Mg6Pd4ZnCdSi4 [Cm] / r2SCAN / density of states within about 0.4 eV of the Fermi level: 0.256 states/eV per atom